{"formula": "tantalum carbosulfide (Ta₂CS₂)", "case": "point defect Nb_{Ta} in a sheet, 1 in every 14 substituted", "xc": "HSE", "E_vac − E_F [eV]": 5.53}
{"formula": "rhombohedral Sc₃O", "sg": "R-3c", "case": "(10-10) surface plane, slab thickness = 8.1 Å", "xc": "GGA-PBEsol", "E_vac − E_F [eV]": 3.06}
{"formula": "Sr2PdGa10", "sg": "I4/mmm", "case": "(101) surface, 12.9 Å film", "xc": "GGA-PBEsol", "E_vac − E_F [eV]": 4.01}
{"formula": "Ti4NbRu5", "sg": "P4/mmm", "case": "(110) surface, 6.5 Å film", "xc": "r²SCAN", "E_vac − E_F [eV]": 4.59}
{"formula": "hexagonal NiLaGe", "sg": "P6₃/mmc", "case": "(11-20) surface plane, slab thickness = 8.2 Å", "xc": "HSE", "E_vac − E_F [eV]": 3.70}
{"formula": "tetragonal TiCeGe", "sg": "P4/nmm", "case": "(100) surface plane, slab thickness = 8.0 Å", "xc": "GGA-PBEsol", "E_vac − E_F [eV]": 2.91}
{"formula": "tetragonal FeNi", "sg": "I4₁/amd", "case": "(101) surface plane, slab thickness = 12.5 Å", "xc": "BEEF-vdW", "E_vac − E_F [eV]": 4.65}
{"formula": "orthorhombic Mo₃W₂V₃", "sg": "Immm", "case": "(010) surface plane, slab thickness = 4.4 Å", "xc": "r²SCAN", "E_vac − E_F [eV]": 4.64}